| compound | symmetry | functional | electronic DOS in a window of about ±0.2 eV centered on the Fermi energy [states/eV per atom] |
|---|---|---|---|
| Hg3Sb2 | Pn-3m | PBEsol | 0.444 |
| gamma-platinum dibismuthide | - | PBEsol | 0.414 |